Calculations on the reaction Ni(tmeda)* → Ni* + tmeda* on Al-terminated NiAl(100) (tmeda: tetramethylethylenediamine) with rev-vdW-DF2 yield a d(Ni–N) at the transition state for the bond being cleaved of 2.91 Å, a magnitude of the TS imaginary frequency with the slab atoms held fixed of 54 cm^-1, a net atomic Bader charges summed over the adsorbate in the transition state of -1.93 e and a ZPE difference between transition state and initial state of -0.06 eV.